Calculated properties

Task: estimate the r2SCAN result for ScZr5N6 (space group C2/m).
Answer: interband ε2 (3 eV) 0.63 and interband ε2 (5 eV) 5.3

Task: estimate the r2SCAN result for Al3Ni4Sc2 (space group Cmce, no. 64).
Answer: interband ε2 (0.5 eV) 90, interband ε2 (0.75 eV) 62, interband ε2 (1 eV) 37, interband ε2 (1.25 eV) 23, interband ε2 (1.5 eV) 21 and interband ε2 (2 eV) 17